Computed values

## scheelite-type UGeO4 (001) surface, 11.0 Å thick film
MS-B86bl results
remark: doubtful
E_vac − E_F: 4.14 eV

## Ta4Ru5Zn (P4/mmm), (110) surface, 8.9 Å film
HSE12 results
E_vac − E_F: 4.77 eV

## CaYPt4Sn2 (11-20) surface (P-6m2), 6.8 Å thick film
r2SCAN+SOC results
E_vac − E_F: 3.98 eV

## VFeGa (110) surface (I4mm), 18.1 Å thick film
HSE03 results
E_vac − E_F: 4.61 eV

## FeCoGaSi (110) surface (F-43m), 5.9 Å thick film
DFT (r2SCAN) results
remark: doubtful: the cells may be in different spin or electronic states, so their differences needn't come from the stated change
E_vac − E_F: 4.92 eV

## Ba2Ag (010) surface (Pnma), 4.8 Å thick film
DFT (PBEsol) results
E_vac − E_F: 2.37 eV

## Ti5In (010) surface (Amm2), 8.8 Å thick film
DFT (PBEsol) results
E_vac − E_F: 3.44 eV

## PtAg (R-3m), (0001) surface, 9.4 Å film
DFT (r2SCAN) results
remark: doubtful
E_vac − E_F: 4.75 eV

## FeZn (110) surface (P4/mmm), 8.9 Å thick film
DFT (PBEsol) results
E_vac − E_F: 4.42 eV

## V9W (010) surface (P21/m), 6.3 Å thick film
SOGGA results
E_vac − E_F: 4.86 eV

## HfTiMoPd (P4mm), (110) surface, 6.8 Å film
r2SCAN+rVV10 results
E_vac − E_F: 4.33 eV

## Ba3Sr2Ca (100) surface (Cmmm), 6.6 Å thick film
optB88-vdW results
E_vac − E_F: 2.40 eV